Simulation summary

- silicon, B interstitial defect (B_i), charge 0, spin 1/2, about Cs symmetry, nucleus: Si with 4 Si at 2.34 to 2.35 Å, 3.48 Å from the atom with the most spin, mean of 2 alike: HSE06 hybrid DFT (remark: this charge is never the stable one; the isotropic part lacks core polarization) isotropic ²⁹Si hyperfine coupling a -27.4 MHz, axial ²⁹Si hyperfine coupling b (A∥ = a + 2b) -3.32 MHz